Computed values

formula; theory; d_reactant(Sc-C), leaving ligand [Å]; summed Wiberg-Mayer bond order to the departing ligand; relaxed force constant of the dissociating bond [N/m]; q_Bader(leaving ligand) in the reactant [e]; bond snapping energy (electronic, unrelaxed fragments) [kJ/mol]
gas-phase reaction ScPhCl2 → ScCl2 + Ph; PBE0-D3(BJ); 2.095; 0.76; 221; -0.54; 349
gas-phase reaction Sc(tBu)3 → Sc(tBu)2 + tBu; PBE0-D3(BJ); 2.167; 0.65; 176; -0.59; 285